r2SCAN+rVV10 run on Mn2TaTe6 (space group C2/m) finished: volume scaling exponent of the magnetic moment = 0.43, incompressibility K = 30.6 GPa
r2SCAN+U run on Ca5V3O12 (space group Pnma, No. 62) finished: volume scaling exponent of the magnetic moment = 0.13, incompressibility K = 51.9 GPa
r2SCAN run on Y4ZrZn5 (space group P4/mmm, No. 123) finished: volume scaling exponent of the magnetic moment = 1.71, incompressibility K = 71.8 GPa
r2SCAN run on Sc3Mn2PdGe3 (space group Amm2, No. 38) finished: volume scaling exponent of the magnetic moment = 0.63, incompressibility K = 103 GPa
r2SCAN run on Zr3Co2Ir (space group Cmmm, No. 65) finished: volume scaling exponent of the magnetic moment = 1.47, incompressibility K = 157 GPa
r2SCAN+U+rVV10 run on W2O3I4 (space group P2/m, No. 10) finished: volume scaling exponent of the magnetic moment = 0.28, incompressibility K = 31.7 GPa
r2SCAN run on Zr3Fe2Zn3 (space group P-62m, No. 189) finished: volume scaling exponent of the magnetic moment = 1.57, incompressibility K = 106 GPa
r2SCAN run on V3GaCN (space group P-3m1, No. 164) finished: volume scaling exponent of the magnetic moment = 4.17, incompressibility K = 187 GPa
r2SCAN run on TmCoGe (space group Pnma, No. 62) (remark: 4f moments left out) finished: volume scaling exponent of the magnetic moment = 2.85, incompressibility K = 103 GPa
r2SCAN run on Ti4VIr5 (space group Pmmm) finished: volume scaling exponent of the magnetic moment = 3.18, incompressibility K = 248 GPa
r2SCAN+U run on Mn2FeMoO6 (space group P1, No. 1) finished: volume scaling exponent of the magnetic moment = 0.16, incompressibility K = 157 GPa
r2SCAN+rVV10 run on La6ZnSb2 (space group P-62m, No. 189) finished: volume scaling exponent of the magnetic moment = 1.10, incompressibility K = 45.3 GPa
r2SCAN run on MnNi2Zn (space group Fm-3m, No. 225) finished: volume scaling exponent of the magnetic moment = 0.42, incompressibility K = 162 GPa
r2SCAN run on TiTa8W2 (space group C2/m, No. 12) finished: volume scaling exponent of the magnetic moment = 20.3, incompressibility K = 206 GPa
r2SCAN run on Fe10Si (space group C2/m, No. 12) finished: volume scaling exponent of the magnetic moment = 0.66, incompressibility K = 180 GPa
r2SCAN run on Ti5In2Ga (space group I4/mmm) finished: volume scaling exponent of the magnetic moment = 2.40, incompressibility K = 105 GPa
r2SCAN+rVV10 run on GaCr4Te8 (space group F-43m, No. 216) finished: volume scaling exponent of the magnetic moment = 0.59, incompressibility K = 43.0 GPa
r2SCAN+rVV10 run on Cs9InO4 (space group I4/mcm) finished: volume scaling exponent of the magnetic moment = -0.20, incompressibility K = 3.7 GPa
r2SCAN run on Pr2Co2SiC (space group Immm, No. 71) (remark: 4f moments left out) finished: volume scaling exponent of the magnetic moment = 6.17, incompressibility K = 99.6 GPa
r2SCAN run on NiIr3 (space group Pmmm, No. 47) finished: volume scaling exponent of the magnetic moment = 10.1, incompressibility K = 328 GPa
r2SCAN run on Nd3Co3Ga (space group Cmcm) (remark: 4f moments left out) finished: volume scaling exponent of the magnetic moment = 1.52, incompressibility K = 67.7 GPa
r2SCAN run on SrRh2 (space group Fd-3m, No. 227) finished: volume scaling exponent of the magnetic moment = 1.67, incompressibility K = 118 GPa
r2SCAN+U run on Mg2Ni2RhO6 (space group C2/m, No. 12) finished: volume scaling exponent of the magnetic moment = 0.12, incompressibility K = 153 GPa
r2SCAN run on TlBa2CuO5 (Tl-1201) finished: volume scaling exponent of the magnetic moment = 5.92, incompressibility K = 99.5 GPa
r2SCAN run on TbCoSi (space group Pnma, No. 62) (remark: 4f moments left out) finished: volume scaling exponent of the magnetic moment = 3.84, incompressibility K = 91.2 GPa
r2SCAN run on Mg3MnIr2 (space group Fd-3m) finished: volume scaling exponent of the magnetic moment = 0.57, incompressibility K = 105 GPa
r2SCAN run on HfZrFe2 (space group Fm-3m, No. 225) finished: volume scaling exponent of the magnetic moment = 3.94, incompressibility K = 138 GPa
r2SCAN run on VCrMnSi (space group F-43m, No. 216) finished: volume scaling exponent of the magnetic moment = 1.80, incompressibility K = 213 GPa
r2SCAN run on FePd6Au2 (space group C2/m, No. 12) finished: volume scaling exponent of the magnetic moment = 0.06, incompressibility K = 177 GPa
r2SCAN run on GdZnGa (space group P6_3/mmc, No. 194) finished: volume scaling exponent of the magnetic moment = -0.04, incompressibility K = 72.9 GPa
r2SCAN run on FePd7 (space group Fm-3m, No. 225) finished: volume scaling exponent of the magnetic moment = 0.25, incompressibility K = 186 GPa
r2SCAN run on Gd3InO6 (space group Cmc2_1, No. 36) finished: volume scaling exponent of the magnetic moment = 0.02, incompressibility K = 134 GPa